Computed values

With HSE06+D3, we obtain for C20H13Br2As (P-1) a theoretical VBM–CBM gap of 3.97 eV.

Calculations on CuTeBiSe (R3m, No. 160) with rVV10 yield a theoretical VBM–CBM gap of 0.41 eV.

With HSE06+D3(BJ), we obtain for Hf$_{2}$Zr$_{2}$Se$_{7}$Te (Pm, No. 6) a theoretical VBM–CBM gap of 0.42 eV.

Calculations on MgSc$_{2}$CSn (P4/mmm, No. 123) with BEEF-vdW yield a theoretical VBM–CBM gap of 0.00 eV.

Calculations on Ru$_{3}$Ni$_{5}$ (Cmmm, No. 65) with mBEEF yield a theoretical VBM–CBM gap of 0.00 eV.

Calculations on CaCu$_{2}$SiSe$_{3}$Te (Cm, No. 8) (ordering with Cm symmetry, 54% of pairs unlike) with DFT-LDA yield a theoretical VBM–CBM gap of 1.12 eV.

Calculations on Y$_{2}$O$_{3}$ (Pbca, No. 61) (lattice fixed to that of In$_{2}$O$_{3}$) with HSE06 hybrid DFT yield a theoretical VBM–CBM gap of 6.41 eV. Measurements on unstrained Y2O3 (Ia-3) find a band gap of 5.6 eV (approximate value).

Calculations on KHCO3 (P-1) with HSE06 hybrid DFT yield a theoretical VBM–CBM gap of 7.06 eV.